DFT results

With DFT-r2SCAN, we obtain for the (01-12) surface plane of As2GeZn (R3m, No. 160) (terminated by 2 As, with Ge beneath and, on the other side, Zn-terminated, with Ge beneath) a γ_avg of 0.66 J/m2 and a mean direction-averaged surface stress (tensile positive) of 0.7 N/m.

With DFT-r2SCAN, we obtain for the (001) surface of BaIrGe3 (I4mm) (ending in Ba over Ge and, on the other side, ending in Ir over 2 Ge) a γ_avg of 1.19 J/m2 and a mean direction-averaged surface stress (tensile positive) of 0.6 N/m.

With r²SCAN+U, we obtain for the (111) surface plane of BaMnO6SrW (F-43m, No. 216) (terminated by half a layer of Mn, with BaO3 beneath and, on the other side, terminated by half a layer of Mn, with SrO3 beneath) a γ_avg of 1.06 J/m2, an occupied surface-state level above the bulk VBM of 0.14 eV, an unoccupied surface-state depth (E_c − E_ss) of 0.81 eV and a mean direction-averaged surface stress (tensile positive) of 0.0 N/m.

Calculations on the (111) surface plane of Al16Rh7Sc6 (Fm-3m, No. 225) (terminated by 3 Sc, with 3 Al beneath and, on the other side, terminated by 3 Al, with Rh4Al2 beneath) with DFT-r2SCAN yield a γ_avg of 1.68 J/m2 and a mean direction-averaged surface stress (tensile positive) of 1.9 N/m.

Calculations on the (010) surface of YPdAu2 (Pmmn) (ending in 2 Au over YPd and, on the other side, ending in YPd over 2 Au) with DFT-r2SCAN yield a γ_avg of 1.36 J/m2 and a mean direction-averaged surface stress (tensile positive) of 1.9 N/m.

Calculations on the (100) surface plane of Ag16Ca6N (Im-3m, No. 229) (terminated by 4 Ag, with Ca2Ag4 beneath and, on the other side, Ca4Ag4N-terminated, with 4 Ag beneath) with DFT-r2SCAN yield a γ_avg of 0.83 J/m2 and a mean direction-averaged surface stress (tensile positive) of 0.5 N/m.

With DFT-r2SCAN, we obtain for the (111) surface plane of AlCr2Se4 (Fd-3m, No. 227) (Cr-terminated, with Al beneath and, on the other side, Al-terminated, with 3 Se beneath) a γ_avg of 0.64 J/m2 and a mean direction-averaged surface stress (tensile positive) of 0.5 N/m.

Calculations on the (100) surface plane of Al2ScY (P4/mmm, No. 123) (terminated by 2 Al, with YSc beneath and, on the other side, YSc-terminated, with 2 Al beneath) with DFT-r2SCAN yield a γ_avg of 1.51 J/m2 and a mean direction-averaged surface stress (tensile positive) of 0.9 N/m.

Calculations on the (10-11) surface plane of Ca2CuNi3Si2 (P3m1, No. 156) (Si-terminated, with Ni beneath and, on the other side, Ni-terminated, with Cu beneath) with DFT-r2SCAN yield a γ_avg of 1.62 J/m2 and a mean direction-averaged surface stress (tensile positive) of 0.9 N/m.

Calculations on the (100) surface plane of PdPtZn (Pm, No. 6) (Pd-terminated, with Zn and Pd beneath and, on the other side, Zn-terminated, with Pt beneath) with DFT-r2SCAN yield a γ_avg of 1.55 J/m2 and a mean direction-averaged surface stress (tensile positive) of 1.5 N/m.

Calculations on the (101) surface of SrRuIrAs2 (I-4m2) (ending in As over Ir and, on the other side, ending in As over Ru) with DFT-r2SCAN yield a γ_avg of 1.18 J/m2 and a mean direction-averaged surface stress (tensile positive) of 1.2 N/m.

Calculations on the (100) surface plane of Al8CaFe4 (I4/mmm, No. 139) (Al-terminated, with Al and 4 Fe beneath and, on the other side, CaAl4-terminated, with Al beneath) with DFT-r2SCAN yield a γ_avg of 1.53 J/m2 and a mean direction-averaged surface stress (tensile positive) of 1.2 N/m.

Calculations on the (11-20) surface of BaSr2Y6O12 (P-6) (ending in half a plane of BaSr2 over 2 O and O) with DFT-r2SCAN yield a γ_avg of 1.04 J/m2, an occupied surface-state level above the bulk VBM of 0.24 eV, an unoccupied surface-state depth (E_c − E_ss) of 0.65 eV and a mean direction-averaged surface stress (tensile positive) of 0.9 N/m.

Calculations on the (100) surface of YSc4Zn5 (P4/mmm) (ending in YSc4 over 5 Zn and, on the other side, ending in 5 Zn over YSc4) with DFT-r2SCAN yield a γ_avg of 1.57 J/m2 and a mean direction-averaged surface stress (tensile positive) of 1.2 N/m.

With DFT-r2SCAN, we obtain for the (100) surface plane of Mg5Pd10Si16 (F-43m, No. 216) (terminated by 2 Pd, with 2 Mg beneath and, on the other side, terminated by 2 Si, with 2 Si and MgPd4 beneath) a γ_avg of 1.24 J/m2 and a mean direction-averaged surface stress (tensile positive) of 1.8 N/m.

With DFT-r2SCAN, we obtain for the (010) surface of MnFe14Ga (Cmmm) (ending in 8 Fe over MnFe6Ga and, on the other side, ending in MnFe6Ga over 8 Fe) a γ_avg of 2.29 J/m2 and a mean direction-averaged surface stress (tensile positive) of 1.2 N/m.